We ran r2SCAN+rVV10 on a neutral B atom on Ge's site in Cl/Ge(110) (periodic surface cell, 1.36 nm²) (remark: includes the strain of a crowded layer) and found that its mean length of the B atom's bonds to the host (in the top atomic layer) is 2.10 Å, its mean length of the B atom's bonds to the host (in the second atomic layer) is 2.11 Å, its mean length of the B atom's bonds to the host (in the third atomic layer) is 2.13 Å, its mean length of the B atom's bonds to the host (in the fourth atomic layer) is 2.14 Å, its mean length of the B atom's bonds to the host (in the sixth atomic layer) is 2.15 Å and its mean length of the B atom's bonds to the host (in the top atomic layer, without that site's Cl) is 2.04 Å.
When SiCl<sub>2</sub>(CH<sub>3</sub>)<sub>2</sub>* → SiCl(CH<sub>3</sub>)<sub>2</sub>* + Cl* on Ni(111) is calculated with harmonic transition-state theory on RPBE//rev-vdW-DF2 (remark: further bonds break past the saddle), the log10 of the backward rate constant in s⁻¹ (300 °C, per site at unit coverages) is -0.3 and the log10 of the reaction probability per collision from the gas (300 °C) is -15.7.
We ran rev-vdW-DF2//r2SCAN+rVV10 on the reaction [C4H9S]* + SiH3(NiPr2) → NiPr2* + [C4H9S]SiH3 (SiH3(NiPr2) = (diisopropylamino)silane) at a full inhibitor layer of butanethiol (bound by BuSH → C4H9S* + ½ H2; 5.7 per nm²) on bare Ru(0001) slab (simulation cell cross-section 1.57 nm²) (remark: not checked against measurements; from a constrained structure, not a true saddle) and found that its transition-state energy (relative to the separated reactants) is 6.35 eV and its activation barrier (from the adsorbed state) is 6.68 eV.
When the etch step (*N)2SiF2 + H2O(g) → (*N)SiF2(OH) + *NH (H2O breaking the Si-N back bond; once the site has reacted with 1 HF; the site also has a dative bond to *NH) on amorphous Si3N4 with 4.3 NH2 and 4.3 NH per nm² (at the Si that starts bonded to F at 1.64, F at 1.68, N at 1.86, N at 1.96 and N at 1.97 Å, whose 1.96 Å bond breaks, 1.16 nm² cell) is calculated with r2SCAN+rVV10 (remark: its edge-sharing tetrahedra may be unusually reactive; one patch of a glass that a learned potential made; one site of one small amorphous model; other bonds change too; the surface is metastable, as it has a lower form), the change in the cell's outward dipole (with the products adsorbed, from the surface before the step) is 0.25 e Å.